Simulation summary

| formula | space group | system | theory | remark | result |
|---|---|---|---|---|---|
| diamond cubic Si | - | B-Te pair (B_{Si}–Te_{Si}), net magnetization 0 μB (q = +1), 1 μB (q = 0) | HISS | depends on the cell's size; such barriers missed their lab check, and real ones can be far lower | Marcus activation energy for electron capture by the defect in charge state +1 0.04 eV |
| Al8SbAs7 | F-43m | Re dopant on an Al site (Re_{Al}), site 16e of an ordered alloy, neighbours 3×As and 1×Sb, ⟨d⟩ = 2.49 Å | HSE06 hybrid DFT | - | ZPL energy for electron capture by the +1 charge state 1.01 eV; Franck–Condon shift for electron capture at charge +1 0.09 eV; luminescence band maximum for radiative capture of an electron by the defect with charge +1 0.92 eV; spectral width of the emission at room temperature (e⁻ capture, initial q = +1) 0.16 eV |